Computed values

* LaNbSi₃ in P6₃/mmc, #194: r²SCAN net magnetic moment μ 0.00 Bohr magnetons per atom